crystal & functional & shortest O–Mo bond length between adsorbate and surface [Å] & r(O–C) within the adsorbate [Å] & r(C–H) within the adsorbate [Å] \\
\hline
HCOO on the (321) surface of molybdenum & rev-vdW-DF2 & 2.09 & 1.27 & 1.10 \\